Simulation summary

compound & case & functional & remark & energy difference from the polar Pca2_1 phase, E − E(Pca2_1) [meV per formula unit] \\
\hline
yttrium and vanadium co-doped o-HfO₂ (Pbcn), dopant contents 9.38% Y and 9.38% V of cation sites & zero stress, one Hf₂₆Y₃V₃O₆₄ special quasirandom structure (SQS) & PBEsol & not checked against measurements & 34.1 \\
charge-compensated Cr-doped tetragonal Hf₀.₅Zr₀.₅O₂ (P42/nmc) with Cr on 18.8% of cation sites and vacancies on 4.69% of O sites & zero stress, one Hf₁₃Zr₁₃Cr₆O₆₁ special quasirandom structure (SQS) & r2SCAN & the same calculation in r2SCAN+rVV10 missed its lab check; the tetragonal cell is distorted, and is tetragonal only on average; an electronic state is unsure & 3.1 \\
tetragonal (P42/nmc) HfO2 with Ca on 6.25% of the cation sites and W on 6.25% of the cation sites & stress-free, one quasi-random Hf28Ca2W2O64 cell & PBEsol & the same calculation in r2SCAN+rVV10 missed its lab check; the tetragonal cell is distorted, and is tetragonal only on average & 23.7 \\
yttrium and tungsten co-doped o-HfO₂ (Pbcn), dopant contents 6.25% Y and 3.12% W of cation sites & zero stress, one Hf₂₉Y₂WO₆₄ special quasirandom structure (SQS) & HSE06 on r²SCAN+rVV10 geometries & not checked against measurements & -6.6 \\
Tb-substituted m-phase Hf₀.₅Zr₀.₅O₂ (P21/c) with a Tb cation fraction of 6.25% and a compensating O-vacancy fraction of 1.56% & zero stress, one Hf₁₅Zr₁₅Tb₂O₆₃ special quasirandom structure (SQS) & PBEsol & not checked against measurements & -44.7 \\
P21/c-phase Hf₀.₅Zr₀.₅O₂ with 6.25% of the cation sites taken by Sc and 3.12% of the anion sites taken by Cl & zero stress, one Hf₁₅Zr₁₅Sc₂O₆₂Cl₂ special quasirandom structure (SQS) & LDA & not checked against measurements & -50.6 \\
HfO₂ + 6.25 at.% Y + 3.12 at.% Mo (cation basis), orthorhombic Pbca, antipolar & zero stress, one Hf₂₉Y₂MoO₆₄ special quasirandom structure (SQS) & LDA & not checked against measurements & -18.3 \\
antipolar orthorhombic Pbca HfO₂ with a praseodymium cation fraction of 12.5% and a compensating oxygen-vacancy concentration of 3.12% of O sites & zero stress, one Hf₂₈Pr₄O₆₂ special quasirandom structure (SQS) & r2SCAN & not checked against measurements; the polar phase is strongly distorted & -3.9 \\
scandium and tungsten co-doped o-HfO₂ (Pbcn), dopant contents 6.25% Sc and 3.12% W of cation sites & zero stress, one Hf₂₉Sc₂WO₆₄ special quasirandom structure (SQS) & PBEsol & not checked against measurements & 50.2 \\